orthorhombic GaMoB₄ [Immm, no. 71] by DFT (PBEsol) => polycrystalline longitudinal elastic wave velocity v_l 7.913 km s⁻¹, polycrystalline shear wave velocity 4.448 km s⁻¹, Debye temperature Θ_D from the average sound velocity 711.5 K
cubic AgCaSb [F4̄3m, no. 216] by HSE06 hybrid DFT => calculated E_g (direct) 0.627 eV